When the band of the bend of OH bonded to Hf and Si (one mode per cell) at the reacting site after the step Hf-O-H* + GaMe3 → Hf-O-GaMe2* + CH4 (earlier: HfCl4 binds at O-H and loses Cl as HCl, then H2O replaces the grafted group's Cl with OH, releasing HCl (three times)) on α-cristobalite SiO2(101) surface with 4.9 single silanol groups per nm² (in-plane cell area of 1.6 nm²) is calculated with DFT-PBEsol (remark: not checked against measurements; the product may have lower forms; rough, from few k-points), the per-cell infrared absorption intensity summed over x and y in the surface plane is 300 km/mol.
We ran r²SCAN+rVV10 on the band of the bend of SiH bonded to three Si (10 modes per cell) at the reacting site before the step Si-H* + MoCl5 → Si-MoCl4* + HCl on Si(100)-(2×1), with one H on each dimer atom (1.2 nm² cell) (remark: not checked against measurements) and found that its IR intensity per cell with the field normal to the surface is 1.1 km/mol.
When the band of the antisymmetric N-C stretch of CH2 bonded to C and N (mixed with the rock of CH3 bonded to C; one mode per cell) at the reacting site before the step O-H* + O-SiH2(NEt2)* → (O)2SiH2* + HNEt2 (earlier: SiH2(NEt2)2 binds at O-H and loses NEt2 as HNEt2) on a-InGaZnO4 (6.9 OH/nm²) (in-plane cell area of 1.2 nm²) is calculated with rev-vdW-DF2 (remark: not checked against measurements; one small patch, and a learned potential made the glass), the IR intensity per cell with the field normal to the surface is 5.9 km/mol.